Calculated properties

aqueous [CrCl4(OH)(H2O)]²⁻, octahedral, quartet
functional: ωB97M-V/SMD//B3LYP-D4 with no outer waters
lowest Wiberg bond order from Cr to Cl: 0.38
highest Wiberg bond order from Cr to Cl: 0.53
Wiberg bond order from Cr to hydroxide: 0.58
Wiberg bond order from Cr to water: 0.23